When Ni₃Sb₂PBr (C2, monoclinic) (+2.25% strain along [100], no Poisson relaxation) is calculated with GGA-PBEsol, the DOS near EF (about ±0.4 eV) is 0.522 states/eV per atom.

When W₂Ta₂Se₅Te₃ (P3m1, trigonal) (+3% equibiaxial strain in (0001)) is calculated with r2SCAN+rVV10 (remark: doubtful: the average over energy may be far from the value at the Fermi level itself, and can even change the other way), the DOS near EF (about ±0.4 eV) is 0.366 states/eV per atom.

We ran DFT-LDA on W₄GeSi₇ (Amm2, orthorhombic) (external pressure of 4 GPa) and found that its DOS near EF (about ±0.4 eV) is 0.134 states/eV per atom.

When HfAu3 (R-3m) is calculated with WC, the DOS near EF (about ±0.4 eV) is 0.637 states/eV per atom.

We ran r2SCAN+rVV10 on the hafnium titanium nitride Hf₃Ti₅N₈ (P2/m, monoclinic) (+2% equibiaxial strain in (001)) and found that its DOS near EF (about ±0.4 eV) is 0.399 states/eV per atom.

We ran GGA-PBEsol on AlGa₅N₅P (P3m1, trigonal) (external pressure of 4 GPa) and found that its DOS near EF (about ±0.4 eV) is 0.053 states/eV per atom.

When intermetallic RhCu (Cm, monoclinic) is calculated with GGA-PBE, the DOS near EF (about ±0.4 eV) is 1.066 states/eV per atom and the energy relative to the ordered P6̄m2 structure is -35.81 meV/atom.

We ran r²SCAN on Li13Sn5 (P-3m1) (at 9 GPa) and found that its DOS near EF (about ±0.4 eV) is 0.155 states/eV per atom.

When the molybdenum vanadium sulfide Mo₃VS₈ (Imm2, orthorhombic) (under +3% shear between [100] and [001]) is calculated with GFN1-xTB (tight binding), the DOS near EF (about ±0.4 eV) is 0.419 states/eV per atom.

When ReTaS₂Te₂ (Imm2, orthorhombic) (+1.5% equibiaxial strain in (010)) is calculated with GGA-PBE, the DOS near EF (about ±0.4 eV) is 0.495 states/eV per atom.

We ran GGA-PBEsol on the tin lead silicide SnPbSi (P3m1, trigonal) and found that its DOS near EF (about ±0.4 eV) is 0.276 states/eV per atom.

We ran optB86b-vdW on TiMoCN (Pm, monoclinic) (lattice fixed to that of CrTiCN) and found that its DOS near EF (about ±0.4 eV) is 0.315 states/eV per atom.

When the hafnium zirconium nitride Hf₃ZrN₄ (P2/m, monoclinic) is calculated with GGA-PBEsol, the DOS near EF (about ±0.4 eV) is 0.286 states/eV per atom and the E_rel (reference: C2/m ordering, 42% unlike pairs) is 0.947 meV/atom.

We ran r²SCAN on intermetallic ZrTaCu₂ (P4mm, tetragonal) (external pressure of 4 GPa) and found that its DOS near EF (about ±0.4 eV) is 0.809 states/eV per atom.

When intermetallic Nb₂MoRu₉ (P4/mmm, tetragonal) (-4.5% equibiaxial strain in (110)) is calculated with optB88-vdW, the DOS near EF (about ±0.4 eV) is 0.994 states/eV per atom.

We ran r²SCAN on PtSi₅C₅Sn (P3m1, trigonal) (+2.4% [11̄00] uniaxial strain) and found that its DOS near EF (about ±0.4 eV) is 0.111 states/eV per atom.

When the hafnium tungsten nitride HfW₅N₆ (C2/m, monoclinic) is calculated with MS2, the DOS near EF (about ±0.4 eV) is 0.405 states/eV per atom.

When ScB₅N₆ (P6̄m2, hexagonal) is calculated with PBE+D3(BJ) (remark: doubtful), the DOS near EF (about ±0.4 eV) is 0.155 states/eV per atom.

We ran GGA-PBE on intermetallic MgIr₆Ga₆ (P6/mmm, hexagonal) (external pressure of 8 GPa) and found that its DOS near EF (about ±0.4 eV) is 0.599 states/eV per atom.

We ran r2SCAN+D4 on the copper zinc oxide CuZnO₂ (P3m1, trigonal) (under +3.38% shear between [11̄00] and [0001]) and found that its DOS near EF (about ±0.4 eV) is 0.683 states/eV per atom.

When the vanadium indium carbide V₄InC₃ (P6₃/mmc, hexagonal) (+3% equibiaxial strain in (0001)) is calculated with PW91, the DOS near EF (about ±0.4 eV) is 0.623 states/eV per atom.

We ran GGA-PBE on the lithium niobium oxide Li₂NbO₂ (C2/m, monoclinic) and found that its DOS near EF (about ±0.4 eV) is 0.195 states/eV per atom.

We ran r²SCAN on intermetallic Au₂In₆Sn (P3̄m1, trigonal) (P3m1-ordered, unlike-pair fraction 17%) (remark: doubtful) and found that its DOS near EF (about ±0.4 eV) is 0.309 states/eV per atom.

When Bi₂Ba₈AsP (Amm2, orthorhombic) is calculated with PBEsol+D3(BJ), the DOS near EF (about ±0.4 eV) is 0.614 states/eV per atom.

We ran DFT-LDA on Re₃NbS₄Se₄ (P3m1, trigonal) and found that its DOS near EF (about ±0.4 eV) is 0.740 states/eV per atom.

We ran DFT-LDA on the zirconium titanium sulfide ZrTi₃S₈ (C222, orthorhombic) (-1.5% biaxial strain in (001), no Poisson relaxation) and found that its DOS near EF (about ±0.4 eV) is 0.273 states/eV per atom.

When intermetallic VZr (Pm3̄m, cubic) is calculated with PBE+rVV10L, the DOS near EF (about ±0.4 eV) is 1.149 states/eV per atom and the maximum atom-resolved spin moment is 1.941 μB.

We ran r²SCAN on Mg₃Si₂GeAs₆ (P31m, trigonal) and found that its DOS near EF (about ±0.4 eV) is 0.210 states/eV per atom.

When the hafnium aluminum carbide Hf₃Al₃C₅ (P6₃/mmc, hexagonal) (external pressure of 5 GPa) is calculated with r²SCAN, the DOS near EF (about ±0.4 eV) is 0.074 states/eV per atom.

When the titanium vanadium oxide Ti₃VO₈ (P4̄m2, tetragonal) is calculated with GGA-PBE (remark: doubtful), the DOS near EF (about ±0.4 eV) is 0.243 states/eV per atom and the spin polarisation near the Fermi level is 87.71 %.

We ran r²SCAN on Cu6Al5 (C2/c) (+2% biaxial strain in the (001) plane) and found that its DOS near EF (about ±0.4 eV) is 0.318 states/eV per atom.

We ran GGA-PBE on Ni7Al2Ge2 (P-6m2) (-2.25% biaxial strain in the (0001) plane) and found that its DOS near EF (about ±0.4 eV) is 0.489 states/eV per atom.